First-principles data

Crystal; Case; Functional; Remark; Minimum energy thermochemically required for the reaction at 0 K [eV]
Cl⁻ production by DEA to gas-phase IrCl(CO) with Ir(CO) as the neutral fragment; -; r²SCAN-D4//ωB97X-D3(BJ); not checked against measurements; -0.05
gas-phase electron-impact dissociative ionization e + CH3CO → CO⁺ + CH3 + 2e; parent molecule: acetyl radical; ωB97M-V//ωB97X-D3(BJ); not checked against measurements; 14.67
H⁻ production by DEA to gas-phase MoH2F with MoHF as the neutral fragment; -; CCSD(T)//ωB97X-D3(BJ); not checked against measurements; 1.84
electron-induced dipolar dissociation of gaseous CHBr3 into H⁻ and CBr3⁺; -; B2GP-PLYP-D3(BJ)//ωB97X-D3(BJ); not checked against measurements; 11.11
ionizing electron–GaH(PH3) collision producing GaH + PH3⁺ + 2e in the gas phase; -; B2GP-PLYP-D3(BJ)//ωB97X-D3(BJ); not checked against measurements; 9.94
gas-phase ion-pair formation e⁻ + YH(vinyl)2 → YH(vinyl)⁺ + C2H3⁻ + e⁻; -; ωB97M-V//ωB97X-D3(BJ); not checked against measurements; 8.56
gas-phase dissociative ionization e⁻ + Ga(EtCp)Me → Ga(EtCp) + CH3⁺ + 2 e⁻; -; r²SCAN-D4//ωB97X-D3(BJ); not checked against measurements; 10.46
O atom elimination from SOI2 upon gas-phase electron capture to leave the SI2⁻ anion; -; CCSD(T)//ωB97X-D3(BJ); not checked against measurements; 1.62
the gas-phase dissociative ionization e⁻ + EtCHO → CH3CHCHO⁺ + H + 2 e⁻; parent molecule: propanal; PBE0-D3(BJ)//ωB97X-D3(BJ); -; 12.41
the gas-phase dissociative electron attachment e⁻ + SiHFBrI → SiFBrI⁻ + H; -; PBE0-D3(BJ)//ωB97X-D3(BJ); not checked against measurements; 0.66
gas-phase electron-impact dissociative ionization e + SnH2I2 → SnHI2⁺ + H + 2e; -; ωB97M-V//ωB97X-D3(BJ); not checked against measurements; 10.53
gas-phase dissociative ionization e⁻ + AlMe2(NHMe) → AlMe(NHMe) + CH3⁺ + 2 e⁻; -; r²SCAN-D4//ωB97X-D3(BJ); not checked against measurements; 13.43
dissociative electron capture by gaseous Ru(CO)4(NH3) to form the Ru(CO)3(NH3)⁻ anion and neutral CO; -; r²SCAN-D4//ωB97X-D3(BJ); not checked against measurements; 0.54
the gas-phase dissociative ionization e⁻ + SeH(CF3) → Se(CF3) + H⁺ + 2 e⁻; -; CCSD(T)//ωB97X-D3(BJ); not checked against measurements; 16.90
gas-phase dissociative electron attachment e⁻ + SiMe2(NC4H8) → SiMe(NC4H8) + CH3⁻; ligand: pyrrolidino; B2GP-PLYP-D3(BJ)//ωB97X-D3(BJ); not checked against measurements; 2.07
gas-phase dissociative ionization e⁻ + GeEtCl3 → GeEtCl2⁺ + Cl + 2 e⁻; -; B2GP-PLYP-D3(BJ)//ωB97X-D3(BJ); not checked against measurements; 11.50
ionizing electron–LaH2(OH) collision producing LaH2 + OH⁺ + 2e in the gas phase; -; ωB97M-V//ωB97X-D3(BJ); not checked against measurements; 18.50
gas-phase reaction e + RuF2Cl → RuFCl + F⁺ + 2e; -; r²SCAN-D4//ωB97X-D3(BJ); not checked against measurements; 21.22
gas-phase dissociative electron attachment e⁻ + GeMe(SiH3) → Ge(SiH3) + CH3⁻; -; CCSD(T)//ωB97X-D3(BJ); not checked against measurements; 2.60
OH⁻ formation from HfCl2(OH)2 by gas-phase DEA with loss of neutral HfCl2(OH); -; B2GP-PLYP-D3(BJ)//ωB97X-D3(BJ); not checked against measurements; 4.03
the gas-phase dissociative electron attachment e⁻ + Cu(OAc) → Cu⁻ + OAc; -; r²SCAN-D4//ωB97X-D3(BJ); not checked against measurements; 1.90
gas-phase electron-impact dissociative ionization e + AsCl2Br → AsClBr⁺ + Cl + 2e; -; B2GP-PLYP-D3(BJ)//ωB97X-D3(BJ); not checked against measurements; 11.55
the gas-phase dissociative electron attachment e⁻ + WO2Cl → WOCl + O⁻; -; B2GP-PLYP-D3(BJ)//ωB97X-D3(BJ); not checked against measurements; 5.93
the gas-phase ion-pair formation e⁻ + IMe → C4H5N2⁻ (SMILES C[N+]1=[C-][N]C=C1) + CH3⁺ + e⁻; parent molecule: 1,3-dimethylimidazol-2-ylidene; PBE0-D3(BJ)//ωB97X-D3(BJ); not checked against measurements; 11.54